Computed values

r²SCAN + Boltzmann transport with a constant relaxation time predicts that the Hf-In compound Hf2In5 (#127) (structure optimized with r2SCAN) (remark: this method missed its lab check on Hall coefficients for a constant mean free path; so anisotropic that a polycrystal's value can lie far from the mean) has an ordinary RH (B ∥ a, B → 0, 295 K) of 6.66 ×10⁻¹⁰ m³/C, a low-field ordinary RH (295 K, H ∥ c) of 2.79 ×10⁻¹⁰ m³/C and an ordinary Hall effect (OHE) coefficient averaged over orientations at 295 K (weak field, negative for electrons) of 5.37 ×10⁻¹⁰ m³/C.

HSE06 + Boltzmann transport with a constant relaxation time predicts that Y4C5 (Pbam) (r2SCAN structure, axes c < a < b) (remark: the same calculation in r2SCAN missed its lab check on Hall coefficients for a constant mean free path) has an ordinary RH (B ∥ a, B → 0, 295 K) of -3.89 ×10⁻¹⁰ m³/C, an ordinary Hall effect (OHE) coefficient in a weak b-axis magnetic field at 295 K (negative for electrons) of -3.66 ×10⁻¹⁰ m³/C, a low-field ordinary RH (295 K, H ∥ c) of 11.4 ×10⁻¹⁰ m³/C and an ordinary Hall effect (OHE) coefficient averaged over orientations at 295 K (weak field, negative for electrons) of 1.29 ×10⁻¹⁰ m³/C.

HSE06 + Boltzmann transport with a constant relaxation time gives the Hf-Ir compound Hf5Ir3 (#193) (structure optimized with r2SCAN) (remark: the same calculation in r2SCAN missed its lab check on Hall coefficients for a constant mean free path; so anisotropic that a polycrystal's value can lie far from the mean) an ordinary RH (B ∥ a, B → 0, 295 K) of -3.94 ×10⁻¹⁰ m³/C, a low-field ordinary RH (295 K, H ∥ c) of -25.8 ×10⁻¹⁰ m³/C and an ordinary Hall effect (OHE) coefficient averaged over orientations at 295 K (weak field, negative for electrons) of -11.2 ×10⁻¹⁰ m³/C.

LAK + Boltzmann transport with a constant relaxation time gives the Ca-Pt-Cd compound CaPtCd (#62) (geometry optimized at the r²SCAN level, axis convention b < a < c) (remark: the same calculation in r2SCAN missed its lab check on Hall coefficients for a constant mean free path) an ordinary RH (B ∥ a, B → 0, 295 K) of 0.788 ×10⁻¹⁰ m³/C, an ordinary Hall effect (OHE) coefficient in a weak b-axis magnetic field at 295 K (negative for electrons) of -1.55 ×10⁻¹⁰ m³/C, a low-field ordinary RH (295 K, H ∥ c) of -0.224 ×10⁻¹⁰ m³/C and an ordinary Hall effect (OHE) coefficient averaged over orientations at 295 K (weak field, negative for electrons) of -0.330 ×10⁻¹⁰ m³/C.

r²SCAN+SOC + Boltzmann transport with a constant relaxation time gives LiLaGe2 (lithium lanthanum germanide) (#62) (geometry optimized at the r²SCAN level, axis convention b < a < c) (remark: the same calculation in r2SCAN missed its lab check on Hall coefficients for a constant mean free path; so anisotropic that a polycrystal's value can lie far from the mean) an ordinary RH (B ∥ a, B → 0, 295 K) of -13.0 ×10⁻¹⁰ m³/C, an ordinary Hall effect (OHE) coefficient in a weak b-axis magnetic field at 295 K (negative for electrons) of -8.03 ×10⁻¹⁰ m³/C, a low-field ordinary RH (295 K, H ∥ c) of 0.022 ×10⁻¹⁰ m³/C and an ordinary Hall effect (OHE) coefficient averaged over orientations at 295 K (weak field, negative for electrons) of -7.02 ×10⁻¹⁰ m³/C.

r²SCAN+SOC + Boltzmann transport with a constant mean free path predicts that SrGaGe (strontium gallium germanide) (#194) (structure optimized with r2SCAN) (remark: the same calculation in r2SCAN missed its lab check; the mean Hall coefficient's sign depends on the scattering that is assumed) has an ordinary RH (B ∥ a, B → 0, 295 K) of -1.62 ×10⁻¹⁰ m³/C, a low-field ordinary RH (295 K, H ∥ c) of 4.54 ×10⁻¹⁰ m³/C and an ordinary Hall effect (OHE) coefficient averaged over orientations at 295 K (weak field, negative for electrons) of 0.430 ×10⁻¹⁰ m³/C.

PBEsol + Boltzmann transport with a constant relaxation time predicts that YRh3C (yttrium rhodium carbide) (#221) (structure optimized with r2SCAN) (remark: the same calculation in r2SCAN missed its lab check on Hall coefficients for a constant mean free path; the mean Hall coefficient's sign depends on the scattering that is assumed) has an ordinary Hall coefficient for ωcτ ≪ 1 at 295 K (RH < 0 for electrons) of 43.4 ×10⁻¹⁰ m³/C.

HSE06 + Boltzmann transport with a constant relaxation time gives Y2CH2 (#164) (structure optimized with r2SCAN) (remark: the same calculation in r2SCAN missed its lab check on Hall coefficients for a constant mean free path; its Fermi surface is small, so slight doping could change this greatly; the mean Hall coefficient's sign depends on the scattering that is assumed) an ordinary RH (B ∥ a, B → 0, 295 K) of 290 ×10⁻¹⁰ m³/C, a low-field ordinary RH (295 K, H ∥ c) of 332 ×10⁻¹⁰ m³/C and an ordinary Hall effect (OHE) coefficient averaged over orientations at 295 K (weak field, negative for electrons) of 304 ×10⁻¹⁰ m³/C.